PBEsol predicts that a W-for-Zr substitution (WZr) in rock-salt zirconium(III) nitride (remark: not checked against measurements) has a change in formation energy at a hydrostatic volume change of -1.5% of -113 meV, a change in formation energy at a hydrostatic volume change of +1.5% of 110 meV, a change in formation energy at -2% biaxial strain in the (001) plane of -259 meV, a change in formation energy at +2% biaxial strain in the (001) plane of 226 meV, a change in formation energy at -1% strain under uniaxial stress along [100] of -52 meV and a change in formation energy at +1% strain under uniaxial stress along [100] of 48 meV.